DFT results

With HSE06, we obtain for an Ag₂Al₂SSe₃(100) slab (C2) (film 16.3 angstroms in thickness) a ⟨d_NN⟩ of 2.368 angstrom, a slab thickness between the outermost nuclei of 16.72 angstrom and a separation of the closest pair of atoms of 2.238 angstrom.
With LDA, we obtain for a neutral Ga-on-Se antisite (site 2 of 4) in Ga₈S₃Se₄Te (P3m1) (48 atoms per supercell) (remark: doubtful: the moment doesn't fit the electron count, so bands are partly filled on this k-mesh) a total magnetic moment per cell of 0.643 Bohr magnetons and a largest local spin magnetic moment μ_spin of 0.078 Bohr magnetons.
With r2SCAN, we obtain for Hf substituting for V in tetragonal scheelite BiVO4 (I41/a) (1 in 4) (remark: doubtful) a relative change in mean atomic volume of 1.508 %.
Calculations on a neutral missing Al atom (10-fold site) in Al₉Ru₂Y₃ (Immm) (42 atoms per supercell) with HSE06 yield an electronic density of states near the Fermi level (within about 0.4 eV) of 0.367 states/eV per atom.
Calculations on a Pb atom occupying an Ag lattice site in AgCo₂Ni (I4/mmm) (sublattice concentration 1/9) with r²SCAN-L (remark: doubtful: it includes the strain energy of another functional's geometry) yield a substitution energy of 0.17 eV.
Calculations on a neutral missing Pt atom (next to 1 As, 7 Cu and 4 Pt) in AsCu₅Pt₆ (Immm) (36 atoms per supercell) with HSE06 yield an electronic density of states near the Fermi level (within about 0.4 eV) of 0.307 states/eV per atom.
With PBEsol, we obtain for Ga substituting for Ni (site 6 of 6) in FeCoNi3 (P3m1) (16.7% Ga) an electronic density of states near the Fermi level (within about 0.4 eV) of 1.175 states/eV per atom, a spin polarization P close to the Fermi level of -37.69 %, a total magnetic moment per cell of 9.8 Bohr magnetons and a largest local spin magnetic moment μ_spin of 2.450 Bohr magnetons.
With r²SCAN+D3(BJ)-ATM, we obtain for an OZr₂(110) slab (Pnnm) (film 11.4 angstroms in thickness) a specific surface energy of 2.30 J m⁻².